{"compound": "CaCu6Ge2", "space_group": "Cmcm", "method": "r2SCAN", "net magnetization [Bohr magnetons per atom]": 0.00}
{"compound": "La2TiO5", "space_group": "Pnma", "method": "r2SCAN", "net magnetization [Bohr magnetons per atom]": 0.00}
{"compound": "Ga8BiAs7", "space_group": "F-43m", "method": "r2SCAN", "net magnetization [Bohr magnetons per atom]": 0.00}
{"compound": "TiSi2O6", "space_group": "C2/c", "method": "r2SCAN", "net magnetization [Bohr magnetons per atom]": 0.00}
{"compound": "Na7Al3O8", "space_group": "P-1", "method": "r2SCAN", "net magnetization [Bohr magnetons per atom]": 0.00}
{"compound": "Hf2Se", "space_group": "P6_3/mmc", "method": "r2SCAN", "net magnetization [Bohr magnetons per atom]": 0.00}
{"compound": "ScFeAl", "space_group": "Amm2", "method": "r2SCAN", "net magnetization [Bohr magnetons per atom]": 0.56}
{"compound": "SrTa2Sb2O9", "space_group": "Fmm2", "method": "r2SCAN", "net magnetization [Bohr magnetons per atom]": 0.00}
{"compound": "L21 Fe2VSi", "method": "r2SCAN", "net magnetization [Bohr magnetons per atom]": 0.00}
{"compound": "ordered Mg0.2Zn0.8Se", "space_group": "P3m1", "method": "r2SCAN", "net magnetization [Bohr magnetons per atom]": 0.00}
{"compound": "forsterite (Mg2SiO4)", "method": "r2SCAN", "net magnetization [Bohr magnetons per atom]": 0.00}
{"compound": "B2AsP", "space_group": "I-42d", "method": "r²SCAN+rVV10", "net magnetization [Bohr magnetons per atom]": 0.00}
{"compound": "Mg2TaN3", "space_group": "Cmc2_1", "method": "r2SCAN", "net magnetization [Bohr magnetons per atom]": 0.00}
{"compound": "Cu2CdIn2Se5", "space_group": "C222_1", "method": "r2SCAN", "net magnetization [Bohr magnetons per atom]": 0.00}
{"compound": "Cs2HfTe3O12", "space_group": "R-3m", "method": "r2SCAN", "net magnetization [Bohr magnetons per atom]": 0.00}
{"compound": "V-phase Sc2AlSi2", "method": "r2SCAN", "net magnetization [Bohr magnetons per atom]": 0.00}